Computed values

bare ruthenium(0001), reaction [C5H9O2]* + HfCl4 → Cl* + [C5H9O2]HfCl3* at a full inhibitor layer of pivalic acid (bound by tBuCOOH → C5H9O2* + ½ H2; 3.8 per nm²), cell footprint 1.57 nm² by r2SCAN+rVV10 (remark: not checked against measurements; a product has no bond to the surface, and might desorb) -> ΔEr for forming the adsorbed products from the non-interacting reactants -1.58 eV
bond scission of adsorbed NHNH that gives NHN* and H* on molybdenum (321) by rev-vdW-DF2 (remark: not checked against measurements) -> reaction energy with each species adsorbed separately -0.46 eV